Simulation summary

r²SCAN + spin-orbit coupling gives IrSi3P3 (P1) a valence-band spin splitting of 47 meV and a SOC-induced conduction-band spin splitting of 30 meV.
r²SCAN+rVV10 gives Bi₆InMg₈ (R-3, #148) a (ρλ)_max (worst transport axis) of 94.5 ×10⁻¹⁶ Ω m².
DFT (r2SCAN) gives SnCu₅Ge (P4/mmm, #123) a small-sphere absorption in water over the 400–700 nm range of 23 μm²/μm³ and a small-sphere absorption in water over the 700–1350 nm range of 3.5 μm²/μm³.
DFT (r2SCAN) gives Al₃NiZr₂ (R-3m, #166) a formation enthalpy of -0.63 eV/atom.
DFT (r2SCAN) gives Ca₇Ba₆ (R-3m, #166) a (ρλ)_max (worst transport axis) of 147 ×10⁻¹⁶ Ω m² and a spin polarization of the current of -8 %.
hybrid DFT (HSE06) predicts that SrRaPo₂ (R-3m, #166) has a theoretical smallest valence-to-conduction band separation at the same k-point of 2.21 eV, a theoretical Eg (with SOC) of 1.39 eV and a theoretical minimum vertical band gap in the presence of SOC of 1.41 eV.
r²SCAN+rVV10 gives FrN₄ (P6/mmm, #191) a magnetisation μ0M of 0.11 T and a spin polarisation at the Fermi level of 86 %.
hybrid DFT (HSE06) predicts that Cu₂AgF₅ (Cmcm, #63) has a maximum absolute site-projected moment within Cu spheres of 0.81 μB.
DFT (r2SCAN) gives Sc2AlB2 (Cmmm) a plasma frequency of 3.91 eV, a root-mean-square Fermi velocity of 5.46 ×10⁵ m/s, a ρ·λ of 18.8 ×10⁻¹⁶ Ω m², a ħω_p,min of 3.28 eV, a max. plasma freq. of 4.92 eV and a ρλ along the most favorable axis of 12.4 ×10⁻¹⁶ Ω m².
DFT (r2SCAN) gives NaScP2O7 (P21/c) a mean atoms-in-molecules (AIM) basin volume for Na of 8.8 Å^3, a mean atoms-in-molecules (AIM) basin volume for Sc of 8.4 Å^3, a mean atoms-in-molecules (AIM) basin volume for P of 2.8 Å^3 and a mean atoms-in-molecules (AIM) basin volume for O of 16.3 Å^3.
DFT (r2SCAN) predicts that In₃Zr₃Hf₂ (Immm, #71) has a (ρλ)_max (worst transport axis) of 26.3 ×10⁻¹⁶ Ω m².
DFT (r2SCAN) gives AlHf₄C₃ (P6₃/mmc, #194) a real part of the relative permittivity at 633 nm of 6.3 and an imaginary part of the relative permittivity at 633 nm of 20.
r²SCAN+rVV10 gives C₆H₈N₆ (C2/c, #15) an n-type DOS effective mass of 6.2 m₀, a conduction-band effective DOS at 300 K of 3.8e+20 cm⁻³, a gap to the next-higher conduction band of 0.00 eV, a hole effective mass of 3.1 m₀, an effective hole mass for density of states calculations of 6.0 m₀ and a Nv at 300 K of 3.6e+20 cm⁻³.
DFT (r2SCAN) gives Nb12GaSn3 (Pmmm) an electronic density of states at the Fermi level N(EF) of 1.47 per eV per atom.
DFT (r2SCAN) gives Cu2PSe4 (I-42m) a small-sphere absorption in water over the 400–700 nm range of 6.2 μm²/μm³ and a small-sphere absorption in water over the 700–1350 nm range of 10 μm²/μm³.
DFT (r2SCAN) predicts that ZnCoZr₆ (I4/mmm, #139) has an interband ε2 at 0.5 eV of 71, an interband ε2 at 0.75 eV of 57, an interband ε2 at 1 eV of 45, an interband ε2 at 1.25 eV of 35, an interband ε2 at 1.5 eV of 28 and an interband ε2 at 2 eV of 22.
r²SCAN+U shifted to the HSE06 gap gives Nb₂CrCa₂O₈ (P-1, #2) an energy at which direct absorption first reaches 1 per micrometre of 2.84 eV, a theoretical E_onset − Eg of 0.03 eV, an energy at which direct absorption first reaches 10 per micrometre of 3.42 eV, a direct-transition absorption coefficient α(589 nm) of 0.00 per μm and a theoretical maximum power conversion efficiency of a 0.5 μm thick solar cell from direct absorption of 6.0 %.
DFT (r2SCAN) predicts that Au₄Pt₂Sr (I4/mmm, #139) has an electronic density of states at the Fermi level N(EF) of 0.39 per eV per atom.
DFT (r2SCAN) predicts that Al₂NiGd (Cmcm, #63) has an unscreened Drude plasma frequency ħω_p of 3.83 eV, a lowest bare plasma energy over all polarisations of 3.29 eV, an energy of the lowest-lying plasmon of 14.77 eV, a localized surface plasmon resonance quality factor −ε1/ε2 at 633 nm of 0.01, a solar absorptance of an opaque sample of 44 % and a daylight transmittance of a 10 nm film of 24 %.
DFT (r2SCAN) gives Al₂Pd₂NiMnTi₂ (P-4m2, #115) a (ρλ)_max (worst transport axis) of 15.8 ×10⁻¹⁶ Ω m².
r²SCAN+rVV10 gives Bi₂Rb₃SbTe₆ (C2/m, #12) an electron band mass of 0.18 m₀.
DFT (r2SCAN) gives SnAuBa (P-6m2, #187) a formation enthalpy of -0.78 eV/atom.
r²SCAN shifted to the HSE06 gap predicts that WLa₂BaO₇ (P2₁/c, #14) has an energy at which direct absorption first reaches 1 per micrometre of 4.61 eV, a theoretical E_onset − Eg of 0.17 eV, an energy at which direct absorption first reaches 10 per micrometre of 4.87 eV, a direct-transition absorption coefficient α(589 nm) of 0.00 per μm and a theoretical maximum power conversion efficiency of a 0.5 μm thick solar cell from direct absorption of 0.0 %.
DFT (r2SCAN) gives ZnRh₃Y₂ (R-3m, #166) an interband ε2 at 3 eV of 13 and an interband ε2 at 5 eV of 6.3.